{"compound": "amorphous InGaZnO₄ generated with a cooling rate of 270 K/ps", "system": "O atom (bonded to 2 In and 1 Ga; 3.74 Å from the defect) at an O vacancy holding one H (charge +1; as H on metal; the missing O was bonded to 1 In and 3 Zn; nearest metals Zn at 1.9 Å, Zn at 2.3 Å, In at 2.6 Å, Zn at 2.9 Å and Ga at 3.2 Å)", "method": "LAK on r²SCAN geometries", "remark": "such values missed their lab check; a learned potential made the glass; includes a lasting rearrangement of the glass", "¹⁷O quadrupole coupling C_Q (eQV_zz/h) [MHz]": 3.94}